HSE06-D3(BJ)//r2SCAN+rVV10 gives the reaction MoCl5 → MoCl4* + Cl* at a full inhibitor layer of ethanol (bound by EtOH + OH* → C2H5O* + H2O; 5.9 per nm²) on non-crystalline HfO2 with 6.7 surface OH groups per square nanometer (1.19 nm² cell) (remark: not checked against measurements; a product has no bond to the surface, and might desorb; a surface atom is drawn up, over an unknown barrier; one patch of a glass that a learned potential made) a ΔE, separated reactants → adsorbed products of -1.60 eV.